DFT results

* monoclinic (P21/c) HfO2 with Ba on 6.25% of the cation sites and compensating vacancies on 3.12% of the O sites, clamped to the polar phase's (001) plane at +2% biaxial strain, in its own lowest orientation, one quasi-random Hf30Ba2O62 cell: r2SCAN (remark: not checked against measurements) calculated band gap (counting any defect levels) 4.16 eV
* decomposition of adsorbed cyclo[CH2CH2CH2CHCHCH] to adsorbed 1,3-cyclohexadiene and adsorbed H on Ru(10-15), chd: 1,3-cyclohexadiene: rev-vdW-DF2 C-H distance in the transition state (breaking bond) 1.50 Å, magnitude of the transition state's imaginary frequency (rigid slab) 784 cm-1, net Bader charge on the adsorbate in the transition state -0.24 e, zero-point correction to the forward barrier -0.14 eV
* capture of a free electron by vapor-phase Mo(PF3)2 with dissociation to Mo(PF3)⁻ + PF3: PBE0-D3(BJ)//ωB97X-D3(BJ) (remark: not checked against measurements; a ground state's spin is unsure) thermochemical threshold energy at 0 K 0.71 eV
* aqueous cleavage of the Si-O bond of Si(OH)2-O in the ring Si(OH)2O(SiH2O)3 (a cluster model of SiO2) by HF, microsolvated by 3 extra waters, 1 mol/L etchant, associative route: ωB97M-V/SMD//B3LYP-D4 (remark: this method missed its lab check) electronic energy of the reactant complex relative to the separated reactants -36.1 kJ/mol, electronic energy of the first transition state relative to the separated reactants (Si-F forms and 2 H transfers) -12.0 kJ/mol, electronic energy of the first intermediate relative to the separated reactants (adduct) -38.3 kJ/mol, electronic energy of the second transition state relative to the separated reactants (H transfer) -21.6 kJ/mol, electronic energy of the second intermediate relative to the separated reactants (adduct) -25.6 kJ/mol, electronic energy of the third transition state relative to the separated reactants (Si-O breaks) -23.3 kJ/mol
* hydroxylated anatase TiO2(001) (4.7 terminal OH per nm²) with adsorbed Si2H6, undissociated, 0.78 molecules/nm²: r2SCAN+rVV10 (remark: the real surface's reconstruction is left out; at best metastable, as a reacted form is lower in r2SCAN+rVV10; some Bader basins are ill defined) net Bader charge on the adsorbate 0.02 e
* gas-phase dissociative electron attachment e⁻ + ReO2Me → Re(O)Me + O⁻: r2SCAN-D4//ωB97X-D3(BJ) (remark: not checked against measurements) thermochemical threshold energy at 0 K 5.62 eV
* gas-phase EI fragmentation GeCl(OH)2 + e⁻ → [Ge(OH)2]⁺ + Cl + 2e⁻: PBE0-D3(BJ)//ωB97X-D3(BJ) (remark: not checked against measurements) thermochemical threshold energy at 0 K 11.55 eV
* Ir (space group No. 225), freestanding 0.68-nm-thick (110)-oriented thin film, slab of 5 atomic layers, ordered Cl adlayer (9.5 atoms/nm²) on the top surface: PBEsol on rescaled r2SCAN geometries (remark: this method missed its lab check on elements' work functions) work function (mean of the top and bottom faces) 5.48 eV
* Si-I, Zn(Si)-V(Si) pair, spin magnetic moments of 1 and 2 μB in charge states -1 and -2, respectively, metastable in charge state -2: DD-r2SCAN (remark: it has rearranged away from the named sites; the spin is unsure) mass-weighted displacement ΔQ between the charge states (-1/-2) 10.23 amu^½ Å, largest displacement of an atom between the charge states (-1/-2) 1.21 Å
* α-cristobalite SiO2(101) with 4.9 single Si-OH groups per nm², reaction O-HfBr3* + H → O-HfBr2* + HBr (ligand's removal by a hydrogen atom; following O-H* + HfBr4 → O-HfBr3* + HBr; the grafted Hf is bonded to one O and one OH of the surface), cell cross-section 1.63 nm² parallel to the surface: HSE06-D3(BJ)//r2SCAN+rVV10 (remark: not checked against measurements; a lower path may exist) activation barrier (from the adsorbed state) 0.62 eV, transition-state energy (relative to the separated reactants) 0.57 eV, reverse barrier (from the adsorbed products) 0.23 eV, overall barrier (largest rise from any state to a later one, desorption included) 0.81 eV
* initially bare β-Si3N4(10-10), after replacing 4.5 N per nm² by 3 Cl each, 1.32 nm² cell: r2SCAN+rVV10 (remark: a rebuilt layer, which a real surface needn't reach) number of broken back bonds in the cell 17
* CF4 adsorbed on Mo(110): optB88-vdW//rev-vdW-DF2 (remark: the same calculation in rev-vdW-DF2 missed its lab check) adsorption energy (negative if bound) -0.20 eV, formation energy (against HF(g), CH4(g) and H2(g)) 2.26 eV
* indium gallium zinc oxide InGaZnO4 (space group No. 10), vanadium-on-Ga substitution, Ga and Zn ordered in rows, charge +2, atom: Ga with 5 O at 1.87 to 2.09 Å, 3.3 Å from the defect: PBEsol ΔSCF on r2SCAN geometries (remark: such values missed their lab check, which had only other elements) core-level Ga 2p binding-energy shift (relative to the perfect crystal) 0.74 eV
* Σ17 (223)[1-10] symmetric tilt grain boundary in fluorite NiSi2: PBEsol (remark: not checked against measurements; a lower structure may exist; may depend on the cell's size) grain boundary energy 0.890 J/m²
* TiCl(NH3) + Cl⁻ channel of DEA to gaseous TiCl2(NH3): CCSD(T)//ωB97X-D3(BJ) (remark: not checked against measurements; a ground state's spin is unsure) thermochemical threshold energy at 0 K 1.83 eV
* dissociation step *CH3C(N)NC(CH2)CH2 → *CH2C(CH2)N + *CH3CN on the (111) facet of Cu: rev-vdW-DF2 (remark: this method missed its lab check) activation barrier from the adsorbed reactant 1.28 eV